At the DFT-HSE06 level, Lu on Hf's site next to Y on Hf's site in monoclinic HfO2 (P21/c) (remark: the host may rearrange around Lu_Hf–Y_Hf(+2); the host may rearrange around Y_Hf(+1)) shows a binding energy (positive if they attract) (Fermi level at the host's own trapped hole's level) of 1.12 eV.